[r²SCAN+rVV10] hydrogenated amorphous silicon carbide (a-SiC:H, 42 at.% H, Si₄₀C₄₄H₆₀ cell), reaction Si-Si + H2O → Si-OH + H-Si of one molecule with one Si-Si bond, at one 2.4 Å bond picked for a low transition state, with the attacked Si bonded to 3 C and 1 Si, and the leaving Si to 3 C and 1 Si at angles of 96°, 101° and 118° to the bond, at the transition state (remark: the glass is a bond-switching model; other bonds change too): Bader atomic charge Q of the attacked silicon centre = 2.68 e, q_Bader(leaving Si) = 2.28 e, Bader charge q of the O from the incoming molecule = -1.26 e, Bader effective charge of the H atom that undergoes transfer = -0.26 e
[r²SCAN+rVV10] hydrogenated amorphous silicon carbonitride (a-SiCN:H, 39 at.% H, Si₃₆N₂₂C₂₈H₅₄ cell), reaction Si-H + H2O → Si-OH + H2 of one molecule with one Si-H bond, at one 1.5 Å bond picked as typical, with the attacked Si bonded to 1 H, 1 N and 2 C, and the leaving H to 1 Si, in the product (remark: the glass is a bond-switching model): Bader atomic charge Q of the attacked silicon centre = 2.93 e, Bader charge q of the O from the incoming molecule = -1.44 e
[r²SCAN+rVV10] phosphosilicate glass with one P to eight Si (modelled as Si32P4O74), reaction Si-O + NH3 → Si-NH2 + H-O of one molecule with one Si-O bond, at one 1.63 Å bond picked for a low transition state and for a low product, with the attacked Si bonded to 4 O, and the leaving O to 1 P and 1 Si at an angle of 155° to the bond, at the transition state (remark: the glass is a bond-switching model; a higher saddle may lie on the way): Bader atomic charge Q of the attacked silicon centre = 3.23 e, q_Bader(leaving O) = -1.45 e, Bader charge q of the N from the incoming molecule = -1.64 e, Bader effective charge of the H atom that undergoes transfer = 0.65 e
[r²SCAN+rVV10] porous OSG (SiCOH) network of composition Si₂₇C₁₈O₄₅H₅₄ with three Si atoms for every two methyl groups, reaction Si-O + NH3 → Si-NH2 + H-O of one molecule with one Si-O bond, at one 1.64 Å bond picked for a low transition state, with the attacked Si bonded to 3 O and 1 C, and the leaving O to 2 Si at an angle of 128° to the bond, before the molecule comes (remark: the glass is a bond-switching model): Bader atomic charge Q of the attacked silicon centre = 3.14 e, q_Bader(leaving O) = -1.64 e
[r²SCAN+rVV10] amorphous SiO2 of ordinary density, built by bond switching, reaction Si-O + HF → Si-F + H-O of one molecule with one Si-O bond, at one 1.63 Å bond picked as typical, with the attacked Si bonded to 4 O, and the leaving O to 2 Si at an angle of 130° to the bond, before the molecule comes (remark: the glass is a bond-switching model): Bader atomic charge Q of the attacked silicon centre = 3.27 e, q_Bader(leaving O) = -1.63 e
[r²SCAN+rVV10] fluorinated silica glass (SiOF) at 7 at.% F (simulated as Si₃₆F₈O₆₈), reaction Si-O + HF → Si-F + H-O of one molecule with one Si-O bond, in the final state, for one site chosen for a low-lying TS (bond length 1.63 Å, attacked Si neighbors: 4 O, leaving O neighbors: 2 Si, Si–O–Si angle: 132°) (remark: the glass is a bond-switching model): Bader atomic charge Q of the attacked silicon centre = 3.28 e, q_Bader(leaving O) = -1.46 e, Bader charge q of the F from the incoming molecule = -0.85 e, Bader effective charge of the H atom that undergoes transfer = 0.67 e
[r²SCAN+rVV10] amorphous Si2N2O, reaction Si-N + HF → Si-F + H-N of one molecule with one Si-N bond, at one 1.75 Å bond picked as typical, with the attacked Si bonded to 1 O and 3 N, and the leaving N to 3 Si at angles of 87° and 134° to the bond, before the molecule comes (remark: a learned potential made the glass): Bader atomic charge Q of the attacked silicon centre = 3.13 e, q_Bader(leaving N) = -2.26 e
[r²SCAN+rVV10] amorphous-phase Si₄O₅N₂, reaction Si-O + HF → Si-F + H-O of one molecule with one Si-O bond, at one 1.65 Å bond picked for a low product, with the attacked Si bonded to 2 O and 2 N, and the leaving O to 2 Si at an angle of 91° to the bond, with the molecule beside it, before it reacts (remark: a learned potential made the glass): Bader atomic charge Q of the attacked silicon centre = 3.12 e, q_Bader(leaving O) = -1.61 e, Bader charge q of the F from the incoming molecule = -0.81 e, Bader effective charge of the H atom that undergoes transfer = 0.74 e
[r²SCAN+rVV10] non-crystalline silicon oxycarbide containing 9 atom % C but no H (simulation cell Si₄₂C₁₀O₆₄), reaction Si-C + H2 → Si-H + H-C of one molecule with one Si-C bond, at one 1.89 Å bond picked as typical, with the attacked Si bonded to 2 O and 2 C, and the leaving C to 4 Si at angles of 84°, 103° and 112° to the bond, at the transition state (remark: the glass is a bond-switching model; other bonds change too): Bader atomic charge Q of the attacked silicon centre = 3.03 e, q_Bader(leaving C) = -2.37 e, atoms-in-molecules (AIM) net charge of the molecule's attacking hydrogen = -0.46 e, Bader effective charge of the H atom that undergoes transfer = 0.05 e
[r²SCAN+rVV10] hydrogenated amorphous Si network (H₁₂Si₁₀₈) in which 10% of the atoms are H, reaction Si-H + H2O → Si-OH + H2 of one molecule with one Si-H bond, at one 1.5 Å bond picked as typical, with the attacked Si bonded to 2 H and 2 Si, and the leaving H to 1 Si, in the product (remark: a learned potential made the glass): Bader atomic charge Q of the attacked silicon centre = 1.57 e, Bader charge q of the O from the incoming molecule = -1.45 e
[r²SCAN+rVV10] SiO₂ (amorphous, Si:OH = 6:1, model formula Si₃₆O₇₅H₆), reaction Si-O + NH3 → Si-NH2 + H-O of one molecule with one Si-O bond, pristine network before the molecule arrives, at one representative 1.61 Å bond from the attacked Si in its SiO4 unit to the leaving O, which bridges 2 Si at 156° (remark: the glass is a bond-switching model): Bader atomic charge Q of the attacked silicon centre = 3.27 e, q_Bader(leaving O) = -1.63 e
[r²SCAN+rVV10] organosilicate glass (SiCOH) with one methyl group to each Si (modelled as Si22C22O33H66), reaction Si-CH3 + NH3 → Si-NH2 + CH4 of one molecule with one Si-CH3 bond, at one 1.83 Å bond picked as typical, with the attacked Si bonded to 3 O and 1 C, and the leaving C to 3 H and 1 Si at angles of 110°, 111° and 111° to the bond, in the product (remark: the glass is a bond-switching model; the molecule splits at another bond first): Bader atomic charge Q of the attacked silicon centre = 3.23 e, Bader charge q of the N from the incoming molecule = -1.64 e
[r²SCAN+rVV10] amorphous-phase Hf₂Si₂O₅N₂, reaction Si-N + NH3 → Si-NH2 + H-N of one molecule with one Si-N bond, at one 1.78 Å bond picked for a low transition state and for a low product, with the attacked Si bonded to 3 O and 1 N, and the leaving N to 3 Si at angles of 116° and 120° to the bond, before the molecule comes (remark: a learned potential made the glass): Bader atomic charge Q of the attacked silicon centre = 3.21 e, q_Bader(leaving N) = -2.30 e
[r²SCAN+rVV10] amorphous SiOCN with 11% H (modelled as Si40O40N18C10H14), reaction Si-C + HF → Si-F + H-C of one molecule with one Si-C bond, at one 1.98 Å bond picked for a low transition state, with the attacked Si bonded to 2 O, 1 N and 1 C, and the leaving C to 2 H and 2 Si at angles of 97°, 109° and 140° to the bond, at the transition state (remark: the glass is a bond-switching model): Bader atomic charge Q of the attacked silicon centre = 3.05 e, q_Bader(leaving C) = -1.27 e, Bader charge q of the F from the incoming molecule = -0.82 e, Bader effective charge of the H atom that undergoes transfer = 0.64 e
[r²SCAN+rVV10] hydrogenated amorphous silicon carbonitride (a-SiCN:H, 21 at.% H, Si₄₆N₃₂C₂₆H₂₈ cell), reaction Si-C + NH3 → Si-NH2 + H-C of one molecule with one Si-C bond, at one 1.91 Å bond picked for a low product, with the attacked Si bonded to 2 N and 2 C, and the leaving C to 1 H and 3 Si at angles of 84°, 114° and 122° to the bond, in the product (remark: the glass is a bond-switching model): Bader atomic charge Q of the attacked silicon centre = 3.06 e, q_Bader(leaving C) = -1.29 e, Bader charge q of the N from the incoming molecule = -1.70 e, Bader effective charge of the H atom that undergoes transfer = -0.09 e
[r²SCAN+rVV10] hybrid organosilica glass (SiCOH) with CH₂ substituted for one in four bridging oxygens (simulation cell Si₃₂C₁₆O₄₈H₃₂), reaction Si-O + H2O → Si-OH + H-O of one molecule with one Si-O bond, at one 1.62 Å bond picked for a low product, with the attacked Si bonded to 4 O, and the leaving O to 2 Si at an angle of 162° to the bond, in the product (remark: the glass is a bond-switching model): Bader atomic charge Q of the attacked silicon centre = 3.26 e, q_Bader(leaving O) = -1.49 e, Bader charge q of the O from the incoming molecule = -1.50 e, Bader effective charge of the H atom that undergoes transfer = 0.68 e